First-principles data

Q: What does PBE+D3(BJ) give for SnPtS4 in C2/m?
A: The average interlayer spacing is 5.405 Å.